First-principles data

| Crystal | Symmetry | System | Theory | Remark | Result |
|---|---|---|---|---|---|
| Hg3STe2 | I-4m2 | (100) surface, 6.7 Å film | PBEsol | - | electron affinity 4.5 eV |
| L21 MnCo2Sn | - | Fe at the Co position (Fe_Co), 1 out of 16 | PBEsol+DMFT | - | largest lasting moment of a d shell in the paramagnet 3.515 μB; largest instantaneous moment of a d shell 3.672 μB |
| Cs3IrH6 | Fm-3m | (110) face, slab thickness = 6.3 Å | TM | - | ionization potential 2.6 eV |
| α-Cr | - | Pb substitutional (Pb_Cr), 1 out of 32 | PET-OMAD-S (machine-learned potential) | - | substitution energy 3.2 eV |
| La2NiTiO6 | R-3 | - | HSE06 | not the ground state | volume 12 Å³ per atom |
| ScInO | R-3m | - | r²SCAN+D3(BJ) | - | energy of formation -2.3 eV per atom |
| Nb5Cu4Si4 | I4/m | Ag substituting for Cu, 1 in 12 | SOGGA11 | doubtful: it includes the strain energy of another functional's geometry | substitution energy 0.8 eV |
| V2GeO6 | C2/m | (100) face, slab thickness = 13.8 Å | PBEsol | - | surface energy 0.5 J/m² |